First-principles data

We ran RPBE on rescaled rev-vdW-DF2 geometries on substitutional C at the Rh site 4.3 Å below the Al/Rh-terminated RhAl(110) surface (off-site relaxation of C) (remark: the same calculation in rev-vdW-DF2 missed its lab check on pure metals) and found that its E_sub (C from CH4(g) − 2 H2(g), Rh to Rh(s)) is 6.86 eV.

When Ru/Si-terminated CsCl-type RuSi(110) with one Ru atom replaced by Hf at a depth of 0.2 Å is calculated with BEEF-vdW on rescaled rev-vdW-DF2 geometries (remark: the same calculation in rev-vdW-DF2 missed its lab check on pure metals), the substitution energy E_sub (Hf on the Ru site, elemental solid reference states) is -0.01 eV and the segregation energy relative to the equivalent site 4.2 Å below the surface (negative if this site is favored) is -1.71 eV.

When P_Mo in Mo3Si(110) (Si-terminated, site depth 2.4 Å) is calculated with RPBE on rescaled rev-vdW-DF2 geometries (remark: the same calculation in rev-vdW-DF2 missed its lab check on pure metals), the substitutional impurity formation energy (μ_P set by gaseous PH3 minus 3/2 H2, μ_Mo by bulk solid Mo) is 1.11 eV and the segregation energy relative to the equivalent site 4.1 Å below the surface (negative if this site is favored) is -0.02 eV.

We ran RPBE on rescaled rev-vdW-DF2 geometries on ruthenium incorporated at one aluminum lattice site in the surface plane of Al-terminated gamma-phase TiAl(110) (4-atom cell indexing) (remark: the same calculation in rev-vdW-DF2 missed its lab check on pure metals) and found that its substitution energy E_sub (Ru on the Al site, elemental solid reference states) is 0.17 eV and its segregation energy relative to the equivalent site 5.5 Å below the surface (negative if this site is favored) is 0.36 eV.

When silver in place of an tantalum atom in amorphous Ta50Si20N30 (unweighted average over sites) is calculated with DFT-r2SCAN (remark: not checked against measurements; a learned potential made the glass), the formation energy of the substitutional atom, bulk Ag and Ta references is 2.35 eV.

When substitutional Hf at the Ni site 0.5 Å below the Ni/Si-terminated NiSi(111) surface (unit cell with b < a < c) is calculated with RPBE on rescaled rev-vdW-DF2 geometries (remark: the same calculation in rev-vdW-DF2 missed its lab check on pure metals; metastable, as a structure with a displaced host atom lies lower), the substitution energy ΔE_sub (Hf source: solid Hf, Ni sink: bulk ferromagnetic Ni) is 0.25 eV.

When substitutional I at the Al site 2.5 Å below the Al/Sc-terminated Al3Sc(111) surface is calculated with rev-vdW-DF2 (remark: this method missed its lab check on pure metals; metastable, as the impurity lies over 1 eV lower away from the site), the I_Al defect formation energy with chemical potentials fixed by gas-phase HI minus ½ H2 for I and the elemental solid for Al is 1.43 eV and the segregation energy relative to the equivalent site 4.9 Å below the surface (negative if this site is favored) is -0.44 eV.

When Ge in place of one Mo atom 1.1 Å below the Si-terminated tetragonal MoSi2(112) surface (Ge relaxes off the site) is calculated with RPBE on rescaled rev-vdW-DF2 geometries (remark: the same calculation in rev-vdW-DF2 missed its lab check on pure metals; metastable, as the impurity lies lower away from the site), the substitution energy E_sub (Ge on the Mo site, elemental solid reference states) is 2.69 eV and the segregation energy relative to the equivalent site 5.0 Å below the surface (negative if this site is favored) is -1.74 eV.

We ran rev-vdW-DF2 on a single Ti dopant replacing a host atom 1.9 Å under the Pd(100) surface (remark: this method missed its lab check on pure metals) and found that its substitution energy E_sub (Ti on the Pd site, elemental solid reference states) is -3.54 eV and its segregation energy relative to the equivalent site 3.9 Å below the surface (negative if this site is favored) is -0.18 eV.

We ran r2SCAN+rVV10 on rescaled rev-vdW-DF2 geometries on N_Ta in TaSi2(10-12) (Si-terminated, site depth 0.8 Å) (off-site relaxation of N) (remark: the same calculation in rev-vdW-DF2 missed its lab check on pure metals; a host atom moved far off its site; metastable, as a structure with a displaced host atom lies lower) and found that its substitutional impurity formation energy (μ_N set by gaseous NH3 minus 3/2 H2, μ_Ta by bulk solid Ta) is 3.23 eV and its segregation energy relative to the equivalent site 4.2 Å below the surface (negative if this site is favored) is -2.05 eV.

We ran PBEsol on r2SCAN geometries on rhodium in place of an ruthenium atom in amorphous Ru37Ta37N26 (unweighted average over sites) (remark: not checked against measurements; a learned potential made the glass; only 2 sites gave a value) and found that its formation energy of the substitutional atom, bulk Rh and Ru references is -0.32 eV.

When Zr in place of one Ni atom 2.1 Å below the Al/Ni-terminated NiAl(110) surface is calculated with RPBE on rescaled rev-vdW-DF2 geometries (remark: the same calculation in rev-vdW-DF2 missed its lab check on pure metals), the substitution energy ΔE_sub (Zr source: solid Zr, Ni sink: bulk ferromagnetic Ni) is 1.91 eV and the segregation energy relative to the equivalent site 4.2 Å below the surface (negative if this site is favored) is -0.42 eV.

We ran r2SCAN+rVV10 on rescaled rev-vdW-DF2 geometries on Zr in place of one Si atom 1.5 Å below the Si-terminated CoSi2(111) surface (remark: the same calculation in rev-vdW-DF2 missed its lab check on pure metals; the thin clean slab is slightly more stable with its upper planes slid) and found that its substitution energy E_sub (Zr on the Si site, elemental solid reference states) is 0.64 eV and its segregation energy relative to the equivalent site 6.1 Å below the surface (negative if this site is favored) is -0.11 eV.

We ran rev-vdW-DF2 on substitutional B at the Si site 2.6 Å below the Si/Ti-terminated Ti5Si3(0001) surface (remark: this method missed its lab check on pure metals) and found that its substitutional impurity formation energy (μ_B set by gaseous BH3 minus 3/2 H2, μ_Si by bulk solid Si) is 0.07 eV and its segregation energy relative to the equivalent site 5.1 Å below the surface (negative if this site is favored) is -0.03 eV.

We ran BEEF-vdW on rescaled rev-vdW-DF2 geometries on substitutional Cl at a top-layer Ni site of the Ni-terminated δ-Ni2Si(100) surface (unit cell with b < a < c, Cl leaves the site during geometry optimization) (remark: the same calculation in rev-vdW-DF2 missed its lab check on pure metals; the clean slab may be magnetic; metastable, as the impurity lies lower away from the site) and found that its formation energy of substitutional Cl on the Ni site, with μ_Cl from gas-phase HCl − ½ H2 and μ_Ni from ferromagnetic bulk Ni is -0.37 eV.

We ran RPBE on rescaled rev-vdW-DF2 geometries on the Ga_Si defect in the first atomic layer of Si-terminated t-WSi2(112) (remark: the same calculation in rev-vdW-DF2 missed its lab check on pure metals) and found that its substitutional impurity formation energy (μ_Ga set by gaseous GaH3 minus 3/2 H2, μ_Si by bulk solid Si) is -1.49 eV and its segregation energy relative to the equivalent site 4.4 Å below the surface (negative if this site is favored) is -1.05 eV.